First-principles data

Ge DB with Ge_2O backbonding near the Al₂O₃/Ge(001) interface, 0.3 Å into the Ge from interface 2, the lower (001) face of Ge against Al2O3, total charge 0, reaction: Ge-H + HF → Ge-F + H2 by r²SCAN (remark: one path at one site in one model; the reactants have a lower arrangement; the products have a lower arrangement; only H's modes are counted; not checked against measurements) => ΔZPE of the forward barrier for H -0.103 eV, change in forward barrier height due to zero-point energy, deuterated -0.073 eV, ZPE correction to the reverse activation energy (H) -0.051 eV, ΔZPE of the reverse barrier with deuterium -0.036 eV, zero-point vibrational energy (ZPVE) correction to the energy of reaction, with H -0.052 eV, reaction-energy shift from zero-point motion for ²H -0.037 eV
a-ZnSnO₃, one Ne atom, at one cell's bottleneck, in a ring of 4 Sn, 1 Zn and 5 O atoms, centred 1.63 Å from the nearest atom of the undisturbed glass, closest contact Ne to O 2.20 Å, at the transition state by r²SCAN+rVV10 (remark: a learned potential made the glass; the energy may include a settling of the glass) => QTAIM charge of Ne -0.07 e, maximum atomic displacement of the glass 0.61 angstrom, glass-network distortion energy ΔE_dist 0.87 eV
S-substituted tetragonal HfO₂ (P42/nmc) with S on 6.25% of the anion sites, Hf₃₂O₆₀S₄ periodic cell, no epitaxial constraint, relaxed lattice by GGA-PBEsol (remark: not checked against measurements; the tetragonal cell is distorted, and is tetragonal only on average) => ⟨ε∞⟩ 5.47
h-boron nitride (P6₃/mmc), carbon atom occupying a boron lattice site neighboring a boron vacancy defect, at the measured lattice, charge 0, spin 1, about Cs symmetry, nucleus: N with 3 B at 1.44 to 1.46 Å, 2.39 Å from the atom with the most spin by r²SCAN on HSE06 geometries (remark: not fully relaxed) => spin-up minus spin-down electron count in the atom's Voronoi cell 0.042 electrons
amorphous hydrogenated silicon carbide (a-SiC:H) containing 42 at.% hydrogen (Si₄₀C₄₄H₆₀ model), reaction Si-C + HBr → Si-Br + H-C of one molecule with one Si-C bond, one site picked for a low TS, d(Si–C) = 1.9 Å, CN(attacked Si) = 4 C, CN(leaving C) = 4 Si, ∠Si–C–Si = 84°, 104°, 136° to the bond by r²SCAN+rVV10 (remark: not checked against measurements; the glass is a bond-switching model; the molecule is no longer intact at the start) => energy of the pre-reaction complex relative to the gas-phase molecule and the bare glass -0.05 eV
outward diffusion of N at the Si-terminated tetragonal WSi2(112) surface, the most weakly bound atom of an adsorbed layer of 4.8 N atoms/nm² (4 per cell), with the others left on the surface, from its most stable site up to 2.15 Å deep to that on the surface by rev-vdW-DF2 (remark: not checked against measurements; the saddle leads to a state with a displaced host atom) => zero-point-exclusive overall barrier height 0.17 eV, zero-point energy correction to the barrier -0.01 eV, preexponential factor A at 300 °C 5.7e+12 s⁻¹
Al₂SbAs (P-4m2), chlorine atom occupying an antimony lattice site, alloy with an ordered atomic arrangement by r²SCAN+rVV10 => nearest-neighbour Cl–Al distance, charge state 0 2.32 angstrom, off-center distance of the Cl dopant, charge state 0 1.06 angstrom
TiCl4 adsorbed on Al-terminated Al3Ti(110) precovered with 17.1 H per nm², 1.4 nm² cell by RPBE//rev-vdW-DF2 (remark: the same calculation in rev-vdW-DF2 missed its lab check on clean surfaces; an adsorbed state may be short-lived; the search may have missed a lower arrangement of the layer; it binds differently on the clean surface) => change in E_ads with respect to the pristine surface (positive = less strongly bound) 0.97 eV
clean m-HfO₂(001), F atom (bonded to B, and to Hf of the surface; F-B 1.57 Å, F-surface Hf 2.08 Å) of intact adsorbed BF3, θ = 0.95 nm⁻² by r²SCAN ΔSCF on r²SCAN+rVV10 geometries (remark: its lab check passed, but had no case like this; the surface is metastable, as it has a lower form; partly dissociated, with a bond stretched by over 18%; at best metastable, as a reacted form is lower; a bond of the surface opens) => F 1s core ionization energy (relative to the vacuum level of the surface with no adsorbate, calibrated using one experimental peak) 692.55 eV
MgZn₃Se₄ (P-43m), vanadium atom occupying a magnesium lattice site, alloy with an ordered atomic arrangement by HSE (remark: less sure for a partly filled d or f shell; the host's gap may be too narrow; this method missed its lab check) => ε(+1/0) − Ev 1.48 eV, Ec − ε(+1/0) 1.16 eV
N out-diffusion at the Si/Ti-terminated C54-TiSi₂(131) surface, axes a < b < c, the most weakly bound atom of an adsorbed layer of 9.5 N atoms/nm² (7 per cell), with the others left on the surface, from its most stable site up to 2.15 Å deep to that on the surface by r²SCAN+rVV10 + harmonic transition-state theory on rescaled rev-vdW-DF2 geometries and vibrations (remark: not checked against measurements; the layer reconstructs the surface, and other reconstructions may be lower; a lower route may have been missed) => log10 k (k in s⁻¹) at 200 °C -11.2, log10 k (k in s⁻¹) at 300 °C -7.0, log10 k (k in s⁻¹) at 400 °C -4.0
amorphous In-Ga-Zn oxide (In:Ga:Zn = 3:1:2), O atom (bonded to 1 In, 1 Ga and 2 Zn; 3.76 Å from the defect) at interstitial H (charge -1; as a hydroxyl; nearest metals In at 2.5 Å, In at 2.6 Å, Zn at 2.6 Å, Zn at 2.7 Å and Zn at 2.7 Å) by r²SCAN (remark: not checked against measurements; a learned potential made the glass; metals trap two of the electrons, and in HSE06 such forms are almost never as stable as charge +1; includes a lasting rearrangement of the glass; without the cell's charged background, about 0.2 eV higher per unit of positive charge; with the core hole its sign may differ) => initial-state O 1s core-level shift (CLS) from the mean O binding energy in the defect-free film 0.37 eV, initial-state O 1s core-level binding energy shift relative to the same atom in the defect-free structure 0.27 eV
gaseous BCl2I, name: dichloroiodoborane by binary-encounter-Bethe (BEB) theory on G0W0 levels//ωB97X-D3(BJ) (remark: not checked against measurements) => electron energy at the ionization cross section maximum 63 eV
wurtzite GaN (P63mc), Cd on Ga's site next to Cd on Ga's site, charge +1, spin 3/2, about C1 symmetry, nucleus: N with 2 Ga at 1.90 to 1.91 Å and 2 Cd at 2.14 to 2.17 Å, with the most spin by HSE => site-projected net spin of p character (PAW sphere) 0.391 electrons
hafnium nitride (Fm-3m), chromium atom occupying a hafnium lattice site, Δμi ≤ 0 and vacancy E_f ≥ 0 as the only bounds on the rich limits, no limits from other compounds by PBEsol on r²SCAN geometries (remark: not checked against measurements) => dissolution energy of Cr from bulk Cr (Hf-rich) 2.98 eV, dissolution energy of Cr from bulk Cr (N-rich) 1.09 eV
alpha-alumina (R-3c), calcium atom occupying an aluminum lattice site, charge 0, spin 1/2, about C1 symmetry, nucleus: Al with 6 O at 1.80 to 2.15 Å, 1.86 Å from the atom with the most spin by HSE (remark: the isotropic part lacks core polarization) => ²⁷Al principal hyperfine constant Aii (smallest in magnitude) -23.0 MHz, intermediate-magnitude principal value of the ²⁷Al hyperfine tensor -24.4 MHz, ²⁷Al principal hyperfine constant Aii (largest in magnitude) -24.9 MHz
amorphous In-Ga oxide (In:Ga = 1:5), O atom (bonded to 3 Ga; 2.96 Å from the defect) at an O vacancy (charge 0; the missing O was bonded to 1 In and 2 Ga; nearest metals Ga at 1.3 Å, Ga at 1.4 Å, In at 2.6 Å, Ga at 3.3 Å and In at 3.7 Å) by r²SCAN (remark: not checked against measurements; a learned potential made the glass; with the core hole its sign may differ) => initial-state O 1s core-level shift (CLS) from the mean O binding energy in the defect-free film 0.06 eV, initial-state O 1s core-level binding energy shift relative to the same atom in the defect-free structure 0.01 eV
amorphous indium-zinc oxide (1:3 In:Zn), Zn atom (bonded to 4 O; 2.58 Å from the defect) at interstitial H (charge +1; as a hydroxyl; nearest metals Zn at 2.4 Å, Zn at 2.4 Å, Zn at 2.6 Å, Zn at 2.6 Å and In at 2.6 Å) by r²SCAN (remark: such values missed their lab check; a learned potential made the glass) => C_Q(⁶⁷Zn) 23.6 MHz, asymmetry parameter of the nuclear quadrupole interaction 0.39
amorphous phase of In-Ga-Zn-O with 1:1:4 cation stoichiometry, Zn atom (bonded to 5 O; to 6 O without the defect; 2.62 Å from the defect) at an O vacancy with one H 4.2 Å away (charge -1; as H on metal; the missing O was bonded to 1 In and 3 Zn; the metals nearest to the vacant site are Ga at 1.5 Å, In at 1.8 Å, Zn at 2.5 Å, Zn at 2.6 Å and Zn at 3.3 Å) by HSE06 on r²SCAN geometries (remark: such values missed their lab check; a learned potential made the glass; metals trap two of the electrons, and in HSE06 such forms are almost never as stable as charge +1) => C_Q(⁶⁷Zn) 20.0 MHz
gas-phase ligand metathesis Hf(N(CH₃)₂)4 + SiH(CH₃)₃ → HfH(N(CH₃)₂)3 + Si(CH₃)₃(N(CH₃)₂) by ωB97M-V//ωB97X-D3(BJ) (remark: not checked against measurements) => enthalpy change of the reaction at 298 K 33.8 kJ/mol, ΔG_rxn (100 °C, 1 bar) 32.6 kJ/mol, ΔG_rxn (200 °C, 1 bar) 31.4 kJ/mol, ΔG_rxn (300 °C, 1 bar) 30.0 kJ/mol, ΔG_rxn (400 °C, 1 bar) 28.5 kJ/mol
layered hexagonal phase of AlN containing beryllium at 4.17% and germanium at 4.17% of the cation sites, constrained to stay flat, fully relaxed Al₄₄Be₂Ge₂N₄₈ supercell, one special quasi-random structure by r²SCAN (remark: the same calculation in HSE06 missed its lab check) => computed bandgap energy (counting any defect levels) 3.40 eV
MFM capacitor at V = 0 (film: Pca21 Hf₀.₅Zr₀.₅O₂ (111), both electrodes: Ru (0001)), 6 cation planes, ordered alloy, hcp Ru strained to fit the film, single-domain abrupt model, P vs cubic fluorite, top-interface electrode layer of W instead of Ru, P↑ toward the top by r²SCAN+rVV10 (remark: not checked against measurements; the film became distorted at an interface) => Pz(mid-film structure) − Pz(cubic fluorite) at zero field 26.3 μC/cm2, D (mid-film) 24.7 μC/cm2, mid-film strain along the film normal, referenced to bulk with identical in-plane lattice constants 0.2 %, average out-of-plane polar displacement of cations relative to anions in the bulk 0.17 angstrom
zinc blende SiGe, manganese atom occupying a silicon lattice site, an ordered alloy, charge +1, spin 1, about Td symmetry, nucleus: Si with 4 Ge at 2.40 Å, 6.79 Å from the atom with the most spin, mean of 12 alike by HSE (remark: may be spin-contaminated; the isotropic part lacks core polarization) => smallest-magnitude principal value of the ²⁹Si hyperfine tensor -0.06 MHz, median-magnitude eigenvalue of A(²⁹Si) -0.55 MHz, largest-magnitude principal value of the ²⁹Si hyperfine tensor -0.72 MHz
the gas-phase protolysis GeH2(OCH3)2 + CH3OH → GeH(OCH3)3 + H2 by PW6B95-D3(BJ)//ωB97X-D3(BJ) (remark: the same calculation in ωB97M-V missed its lab check on activation energies) => singlet TS enthalpy relative to isolated reactants (T = 298 K) 136.3 kJ/mol
reaction in which H₂O₂ oxidizes the Ge–Si bond of Ge(OSiH₃)(SiH₃)₂-SiH₃, a molecular model of SiGe underneath its native oxide, in water, extra explicit H2O: 3, etchant: 1 mol/L, reaction type: multistep oxidation by ωB97M-V/SMD//B3LYP-D4 (remark: this method missed its lab check; ωB97M-V's barriers for Ge and SiGe are far above those from measured etch rates) => gas-phase electronic component of the free-energy barrier at 25 °C -10.0 kJ/mol, ΔZPE term of the free-energy barrier ΔG‡ at 25 °C 5.4 kJ/mol
MFM capacitor at V = 0 (film: Pca21 Hf₀.₅Zr₀.₅O₂ (001), both electrodes: W (110)), 8 cation planes thick, ordered alloy, bcc W strained to fit the film, abrupt single-domain model, polarization counted from cubic fluorite, with Zr in place of all the outermost cations at its top interface, polarized toward the top interface by r²SCAN+rVV10 (remark: not checked against measurements) => top-contact Schottky barrier for electrons minus that of the stoichiometric contact 0.07 eV
amorphous SiO₂ slab with an areal density of 4.1 OH per nm², etch step (*O)2Si(OH)2 + HF(g) + H2O(g) → (*O)SiF(OH)2 + *OH + H2O(g) (HF breaking the Si-O back bond, with H2O as the proton's relay), 1.45 nm² cell, Si site starting with 1.60, 1.63, 1.64 and 1.64 Å bonds to O by HSE06-D3(BJ)//r²SCAN+rVV10 (remark: r2SCAN+rVV10 missed its lab check on barriers; a better way to the gas may need less; one patch of a glass that a learned potential made; one site of one small amorphous model; the surface is metastable, as it has a lower form) => max_(i<j) (Ej − Ei) along the reaction path, including desorption 1.00 eV
polar orthorhombic (Pca21) Hf₀.₅Zr₀.₅O₂ with Se on 6.25% of the anion sites, stress-free, one Hf₁₆Zr₁₆O₆₀Se₄ SQS, monodomain, 1 = long axis, 3 = polarization direction with fluorite as the nonpolar reference by r²SCAN (remark: not checked against measurements) => elastic stiffness constant C11 315 GPa, elastic stiffness constant C22 300 GPa, elastic stiffness constant C33 313 GPa, elastic stiffness constant C23 124 GPa, elastic stiffness constant C13 95 GPa, elastic stiffness constant C12 148 GPa
adsorbate-free Co(0001), surface Co atom (bonded to 9 Co, and to Ga of the adsorbate; level with the adsorbate-free surface's top heavy atom; one of 3 alike) beside reacted GaCl3 (split into ClGa (on Co) and 2 × Cl (on Co)), θ = 1.19 nm⁻² by r²SCAN+rVV10 (remark: other products may be lower) => min. Co-Co bond distance 2.40 angstrom, length of the longest cobalt–cobalt bond 2.50 angstrom, Co–Ga bond length to the adsorbate 2.41 angstrom
HF/HCl-induced Si–O scission in Si(OSiH₃)₂(OH)-OH (a cluster mimicking SiO₂) in aqueous medium, 3 additional explicit water molecules, 1 M preassociated etchant, alternative associative pathway, not the lowest path found by r²SCAN-D4/SMD//B3LYP-D4 (remark: this method missed its lab check) => overall free-energy barrier ΔG‡ (25 °C, largest climb from the reactants or any earlier minimum) 58.0 kJ/mol
amorphous Ga-Zn oxide (Ga:Zn = 2:1), Ga atom (bonded to 4 O at 1.81 to 1.92 Å), defect-free, quenched sample 7 by r²SCAN with semicore states (remark: such values missed their lab check; a learned potential made the glass) => ⁷¹Ga quadrupolar coupling constant C_Q -25.4 MHz
zircon (ZrSiO₄), silicon vacancy defect, N↑ − N↓ equivalent to 0 μB at q = -2 and 1 μB at q = -3, higher-lying local minimum at q = -2 by DD-r²SCAN (remark: one charge is never the lowest (negative U); a lower electronic state was found; such values missed their lab check) => vertical emission energy for radiative electron capture at charge state -2 0.13 eV, vertical absorption energy for exciting a valence band electron to the defect at charge -2 7.55 eV